DFT results

[rev-vdW-DF2] adlayer of atomic Al on Al/Cu-terminated θ-CuAl2(101), 1.41 nm² surface supercell (remark: not checked against measurements; at best metastable in rev-vdW-DF2): adsorbate formation energy averaged over the layer, 17.1 nm⁻², taking Al(s) as the zero of energy for Al = 0.02 eV
[r²SCAN] amorphous In-Ga oxide (In:Ga = 1:2), O atom (bonded to 1 In and 2 Ga; 3.43 Å from the defect) at interstitial H (charge +1; as a hydroxyl; nearest metals Ga at 2.5 Å, In at 2.6 Å, Ga at 2.7 Å, Ga at 2.8 Å and In at 3.2 Å) (remark: not checked against measurements; a learned potential made the glass; without the cell's charged background, about 0.2 eV higher per unit of positive charge; with the core hole its sign may differ): initial-state O 1s core-level binding energy shift relative to the O average in the defect-free film = 0.20 eV, change in the atom's initial-state O 1s binding energy on introducing the defect = 0.16 eV
[harmonic transition-state theory on r2SCAN+rVV10//rev-vdW-DF2] the reaction Rh(EtCp)(cod)* → Rh(cyclo[CH2CH2CHCHCH2CHCHCH])(EtCp)* + H* on Rh(111) precovered with 10.2 H per nm², 1.57 nm² cell, cod: 1,5-cyclooctadiene (remark: the same calculation in rev-vdW-DF2 missed its lab check on clean surfaces' barriers; the slab's lower magnetic state isn't used; may be too fast, as any rise to the separated fragments isn't counted): lg(k_fwd/s⁻¹) at 200 °C = 8.2, lg(k_fwd/s⁻¹) at 300 °C = 9.0, lg(k_fwd/s⁻¹) at 400 °C = 9.6
[HSE06] ordered Hf0.5Zr0.5O2 [No. 7], La–Si defect pair (La_Hf–Si_Hf), polar orthorhombic phase, Hf and Zr in alternate (001) planes, charge 0, spin 1/2, about C1 symmetry, nucleus: Zr with 7 O at 2.06 to 2.33 Å, 2.17 Å from the atom with the most spin (remark: a lower, rearranged state exists): ⁹¹Zr quadrupole coupling constant CQ = 34.3 MHz, nuclear quadrupole coupling asymmetry η = 0.44, net spin within the atom's Voronoi cell = 0.003 electrons, net p-electron spin within the atom's projector augmented-wave sphere = 0.001 electrons